Crystal & Space group & System & Functional & Remark & Ionization energy [eV] \\
\hline
Bi2OS2 & P4/nmm & sheet, 1 layer & HSE06@PBE & - & 5.22 \\
rhombohedral GST124 & R3m & isolated sheet, 2 layers thick & DFT-r2SCAN & doubtful & 5.19 \\